Computed values

With the study of a defect (r2SCAN+rVV10, against HSE06's band edges), we obtain for the H_{i} defect in hexagonal ordered In0.5Al0.5Te (space group P63mc, no. 186) a formation energy of the defect with the Fermi level at mid-gap, under growth conditions that favour it of 0.94 eV.

Calculations on interstitial H in Li2Cu2SiTe3Se (space group Pmn21) with the study of a defect (r2SCAN, against HSE06's band edges) yield a formation energy of the defect with the Fermi level at mid-gap, under growth conditions that favour it of 1.41 eV.

With the study of a defect (r2SCAN, against HSE06's band edges), we obtain for N on O's site in rock-salt ZnO (space group Fm-3m) a formation energy of the defect with the Fermi level at mid-gap, under growth conditions that favour it of 2.64 eV.

With the study of a defect (r2SCAN, against HSE06's band edges, with one trapped carrier's self-interaction removed), we obtain for Zr on Ta's site in SnTa2O6 (space group C2/c) a formation energy of the defect with the Fermi level at mid-gap, under growth conditions that favour it of 0.32 eV.

Calculations on the Li_{Be} defect in rhombohedral beryllium sulfide (space group R3m, no. 160) with the study of a defect (r2SCAN, against HSE06's band edges, with one trapped carrier's self-interaction removed) yield a formation energy of the defect with the Fermi level at mid-gap, under growth conditions that favour it of -0.16 eV.

With the study of a defect (r2SCAN, against HSE06's band edges), we obtain for the H_{i} defect in tetragonal copper zinc silicon selenide (space group I-4, no. 82) a formation energy of the defect with the Fermi level at mid-gap, under growth conditions that favour it of 1.89 eV.

With the study of a defect (r2SCAN, against HSE06's band edges), we obtain for the H_{i} defect in tetragonal RuZn8Mg31O40 (space group P4/mmm, no. 123) a formation energy of the defect with the Fermi level at mid-gap, under growth conditions that favour it of 3.21 eV.

Calculations on Te on N's site in ZnGeN2 (space group I-42d) with the study of a defect (r2SCAN, against HSE06's band edges) yield a formation energy of the defect with the Fermi level at mid-gap, under growth conditions that favour it of 4.95 eV.

With the study of a defect (r2SCAN+rVV10, against HSE06's band edges), we obtain for the H_{i} defect in tetragonal AlAuTe2 (space group I-42d, no. 122) a formation energy of the defect with the Fermi level at mid-gap, under growth conditions that favour it of 1.49 eV.

With the study of a defect (r2SCAN+rVV10, against HSE06's band edges), we obtain for the Pd_{Ag} defect in tetragonal BeCdAgBS4 (space group I-4, no. 82) a formation energy of the defect with the Fermi level at mid-gap, under growth conditions that favour it of 0.88 eV.

Calculations on the H_{i} defect in monoclinic RuP2O6 (space group C2/c, no. 15) with the study of a defect (r2SCAN+rVV10, against HSE06's band edges, with one trapped carrier's self-interaction removed) yield a formation energy of the defect with the Fermi level at mid-gap, under growth conditions that favour it of 1.09 eV.

Calculations on the H_{i} defect in rhombohedral BeZnTe2 (space group R3m, no. 160) with the study of a defect (r2SCAN, against HSE06's band edges) yield a formation energy of the defect with the Fermi level at mid-gap, under growth conditions that favour it of 1.25 eV.

Calculations on the H_{i} defect in monoclinic Zn2HgTe3 (space group Cc, no. 9) with the study of a defect (r2SCAN+rVV10, against HSE06's band edges) yield a formation energy of the defect with the Fermi level at mid-gap, under growth conditions that favour it of 1.85 eV.

Calculations on the H_{i} defect in monoclinic LuYO4 (space group Cm, no. 8) with the study of a defect (r2SCAN, against HSE06's band edges) yield a formation energy of the defect with the Fermi level at mid-gap, under growth conditions that favour it of 1.16 eV.

Calculations on the Ga_{Ge} defect in rhombohedral Ge2O3 (space group R-3, no. 148) with the study of a defect (r2SCAN+rVV10, against HSE06's band edges, with one trapped carrier's self-interaction removed) yield a formation energy of the defect with the Fermi level at mid-gap, under growth conditions that favour it of -0.23 eV.

With the study of a defect (r2SCAN, against HSE06's band edges), we obtain for the P_{Ge} defect in cubic Be4Sr4Ge19 (space group I-43m, no. 217) a formation energy of the defect with the Fermi level at mid-gap, under growth conditions that favour it of -0.31 eV.

Calculations on the H_{i} defect in cubic Ir2CdS4 (space group Fd-3m, no. 227) with the study of a defect (r2SCAN, against HSE06's band edges) yield a formation energy of the defect with the Fermi level at mid-gap, under growth conditions that favour it of 2.12 eV and a formation energy of H_i⁺ at the VBM of 1.05 eV.

With the study of a defect (r2SCAN, against HSE06's band edges), we obtain for the H_{i} defect in rhombohedral ordered Mg0.5Zn0.5Te0.5Se0.5 (space group R3m, no. 160) a formation energy of the defect with the Fermi level at mid-gap, under growth conditions that favour it of 1.74 eV.

With the study of a defect (r2SCAN+rVV10, against HSE06's band edges), we obtain for the H_{i} defect in B8 magnesium telluride a formation energy of the defect with the Fermi level at mid-gap, under growth conditions that favour it of 1.92 eV.

Calculations on the N_{O} defect in rhombohedral ordered Sn1.25Ge0.75O3 (space group R-3, no. 148) with the study of a defect (r2SCAN+rVV10, against HSE06's band edges, with one trapped carrier's self-interaction removed) yield a formation energy of the defect with the Fermi level at mid-gap, under growth conditions that favour it of 1.49 eV.

Calculations on the Sb_{Te} defect in tetragonal ordered ZnTe0.8Se0.2 (space group I-4, no. 82) with the study of a defect (r2SCAN, against HSE06's band edges) yield a formation energy of the defect with the Fermi level at mid-gap, under growth conditions that favour it of 0.26 eV.

With the study of a defect (r2SCAN, against HSE06's band edges), we obtain for the Zn_{Ga} defect in trigonal Ga6AuAg2Li3O12 (space group P-31m, no. 162) a formation energy of the defect with the Fermi level at mid-gap, under growth conditions that favour it of -0.08 eV.

Calculations on the He_{i} defect in X2-scandium oxyorthosilicate (space group C2/c, no. 15) with the study of a defect (r2SCAN, against HSE06's band edges) yield a formation energy of the defect with the Fermi level at mid-gap, under growth conditions that favour it of 0.75 eV and an energy to form the interstitial from its elemental reservoir at a mid-gap Fermi level of 0.75 eV.

With the study of a defect (r2SCAN+rVV10, against HSE06's band edges, with one trapped carrier's self-interaction removed), we obtain for the Zn_{Al} defect in orthorhombic AlMgSbTe (space group Pca21, no. 29) a formation energy of the defect with the Fermi level at mid-gap, under growth conditions that favour it of 0.00 eV.